According to N12-SX, a Cs$_2$HgF$_4$(001) slab (space group I4/mmm) (21.4-Å-thick slab) has an electron affinity of 2.2 eV. At the BLYP level, Cs$_2$LiAlCl$_6$ (space group P-3m1) shows a computed widest gap near the Fermi level of 4.889 eV and a computed gap between filled and empty levels of 4.889 eV. At the LDA+SOC level, dihafnium nitride (Hf$_2$N) (space group Pnnm) shows a density of states within about 0.2 eV of the Fermi level of 0.460 states/eV per atom. According to DFT-HSE06, an In substitutional on Cu (In$_{\mathrm{Cu}}$) (site 2 of 2) in SrCaCu$_2$F$_8$ (space group I-4) (sublattice concentration 1/8) has a computed gap between filled and empty levels of 1.774 eV, a net spin moment of the cell of 6 μB and a largest spin moment on one atom of 0.837 μB. At the MS1 level, LaAu2GaSn (space group P4/nmm) shows a computed band gap of 0.0 eV. According to DFT-HSE06, a Li substitutional on Cd (Li$_{\mathrm{Cd}}$) (site 4 of 5) in ordered CdS$_{0.4}$Se$_{0.6}$ (space group Cm) (sublattice concentration 1/15) has a computed widest gap near the Fermi level of 1.811 eV and a computed gap between filled and empty levels of 0.000 eV. At the r²SCAN+SOC level, a neutral N vacancy (V$_{\mathrm{N}}$) (site 5 of 6) in HfTi$_4$NbN$_6$ (space group P3m1) (48-atom host supercell) shows a density of states within about 0.4 eV of the Fermi level of 0.406 states/eV per atom. According to DFT-HSE06, a FeIrB(100) slab (space group Fdd2) (8.4-Å-thick slab) has a work function of 4.9 eV. At the DFT-PBEsol level, the (001) surface plane of indium diiodide (InI$_2$) (space group Pnna) (11.0-Å-thick slab) shows a computed band gap of 1.7 eV. According to DFT (LDA), Hf$_4$PtAu$_7$Al$_4$ (space group F-43m) (dopants far apart) has a density of states within about 0.4 eV of the Fermi level of 0.309 states/eV per atom. At the mBEEF level, a S substitutional on Se (S$_{\mathrm{Se}}$) (site 2 of 4) in TiMo$_3$Se$_4$Te$_4$ (space group P3m1) (sublattice concentration 1/12) shows a computed gap between filled and empty levels of 0.000 eV. According to DFT-r2SCAN, BaSr$_2$CrF$_8$ (space group P-1) has a net moment of 0.3 μB/atom. According to TM, neutral O in an interstitial position (O$_{\mathrm{i}}$) in La$_2$Pd$_4$InGe$_3$ (space group P-4m2) (30-atom host supercell) has a density of states within about 0.4 eV of the Fermi level of 0.517 states/eV per atom. At the DFT-r2SCAN level, a PtAu$_4$(101) slab (space group I4/m) (6.9-Å-thick slab) shows a computed band gap of 0.0 eV. At the r²SCAN+D3(BJ) level, a Mg$_2$CdZnSe$_4$(010) slab (space group Cm) (4.2-Å-thick slab) shows an ionization energy of 6.4 eV. According to DFT-r2SCAN, Mn$_7$VB$_8$ (space group Cc) (dopants far apart) has a density of states within about 0.4 eV of the Fermi level of 0.409 states/eV per atom, a spin polarisation near the Fermi level of 16.88 %, a net spin moment of the cell of 29.67 μB, a largest spin moment on one atom of 2.337 μB and an interaction energy of the pair (negative for attraction) of -0.043 eV. At the DFT-HSE06 level, a C substitutional on B (C$_{\mathrm{B}}$) (site 1 of 2) in Ga$_2$AlB$_2$As$_5$ (space group Cm) (sublattice concentration 1/12) shows a computed widest gap near the Fermi level of 0.564 eV and a computed gap between filled and empty levels of 0.000 eV. According to DFT-HSE06, an Y substitutional on Lu (Y$_{\mathrm{Lu}}$) in Lu$_2$MoO$_6$ (space group I-42m) (sublattice concentration 1/8) has a computed widest gap near the Fermi level of 5.051 eV and a computed gap between filled and empty levels of 5.051 eV. According to HSEsol, Cu$_4$Sb$_4$Se$_3$STe$_4$ (space group Pm) has a computed band gap of 0.8 eV. At the HSE12s level, the (010) surface plane of rubidium hydrosulfide (RbHS) (space group P2$_1$/m) (20.2-Å-thick slab) shows a computed smallest direct gap of 3.961 eV. At the DFT (LDA) level, a S substitutional on P (S$_{\mathrm{P}}$) (6-fold site) in RbKAuP (space group Amm2) (sublattice concentration 1/8) shows a computed widest gap near the Fermi level of 0.745 eV and a computed gap between filled and empty levels of 0.000 eV. At the DFT-r2SCAN level, K$_2$Pd$_3$Te$_4$ (space group Fmmm) shows a computed band gap of 0.4 eV. According to DFT (LDA), Pt$_2$Au$_{19}$Cu$_{14}$ (space group R-3) (dopants far apart) has a density of states within about 0.4 eV of the Fermi level of 0.298 states/eV per atom. According to rVV10, NbSn$_3$S$_8$ (space group C2/m) has an energy of formation of -0.6 eV/atom.